DFT results

Task: estimate the ωB97M-V//PBE0-D3(BJ) result for the gas-phase reaction TaCl2(OH)3 → TaCl2(OH)2 + OH (remark: not checked against measurements).
Answer: bond dissociation energy at 298 K (as an enthalpy) 446.5 kJ/mol, Gibbs free energy of reaction at 298 K and 1 bar 401 kJ/mol, Gibbs free energy of reaction at 500 K and 1 bar 369 kJ/mol and Gibbs free energy of reaction at 700 K and 1 bar 338 kJ/mol